First-principles data

## gas-phase dissociative electron attachment e⁻ + IrMeCl → IrCl + CH3⁻
B2GP-PLYP-D3(BJ)//ωB97X-D3(BJ) results
remark: not checked against measurements; a ground state's spin is unsure
0 K thermochemical threshold energy: 2.73 eV

## gas-phase DEA channel NbO(OH)2 + e⁻ → NbO(OH)⁻ + OH
PBE0-D3(BJ)//ωB97X-D3(BJ) results
remark: not checked against measurements; a ground state's spin is unsure
0 K thermochemical threshold energy: 4.10 eV

## IrO(g) + e⁻ → Ir⁻(g) + O(g)
CCSD(T)//ωB97X-D3(BJ) results
remark: not checked against measurements; some of this molecule's thresholds have a large triples correction; a ground state's spin is unsure
0 K thermochemical threshold energy: 2.97 eV

## dissociative attachment process e + CH2ClCH2Cl → CH2Cl + CH2Cl⁻ in the gas phase, parent molecule: 1,2-dichloroethane
B2GP-PLYP-D3(BJ)//ωB97X-D3(BJ) results
remark: not checked against measurements
0 K thermochemical threshold energy: 3.05 eV

## gas-phase dissociative ionization e⁻ + tBuCOOH → CH3C(CH2)(CH3)C(O)OH⁺ (rearranged) + H + 2 e⁻, parent molecule: pivalic acid
B2GP-PLYP-D3(BJ)//ωB97X-D3(BJ) results
remark: this method's mean absolute error is over its lab check's limit
0 K thermochemical threshold energy: 10.98 eV

## gas-phase dissociative electron attachment e⁻ + CoCp(CO)(PH3) → CoCp(PH3)⁻ + CO
B2GP-PLYP-D3(BJ)//ωB97X-D3(BJ) results
remark: not checked against measurements; the double hybrid and the other functionals disagree; spin-contaminated; an electronic state is unsure
0 K thermochemical threshold energy: 2.94 eV

## gas-phase EI fragmentation AgCl(CO) + e⁻ → [Ag(CO)]⁺ + Cl + 2e⁻
CCSD(T)//ωB97X-D3(BJ) results
remark: not checked against measurements
0 K thermochemical threshold energy: 10.72 eV

## gas-phase dissociative electron attachment e⁻ + SiMe(OMe) → SiMe⁻ + OCH3
ωB97M-V//ωB97X-D3(BJ) results
remark: not checked against measurements
0 K thermochemical threshold energy: 4.04 eV

## the gas-phase dissociative ionization e⁻ + GaHFCl → GaHF + Cl⁺ + 2 e⁻
r²SCAN-D4//ωB97X-D3(BJ) results
remark: not checked against measurements
0 K thermochemical threshold energy: 17.32 eV

## dissociative electron capture by gaseous SiHFCl to give SiHCl⁻ and atomic fluorine
ωB97M-V//ωB97X-D3(BJ) results
remark: not checked against measurements
0 K thermochemical threshold energy: 3.93 eV

## gas-phase dissociative electron attachment e⁻ + MoCp2(NH2)2 → MoCp2(NH2)⁻ + NH2
ωB97M-V//ωB97X-D3(BJ) results
remark: not checked against measurements
0 K thermochemical threshold energy: 1.45 eV

## gas-phase dissociative ionization e⁻ + Rh(NMe2)3 → Rh(NMe2)2 + NMe2⁺ + 2 e⁻
B2GP-PLYP-D3(BJ)//ωB97X-D3(BJ) results
remark: not checked against measurements; a ground state's spin is unsure; the ion is taken intact, though it has a lower isomer
0 K thermochemical threshold energy: 11.55 eV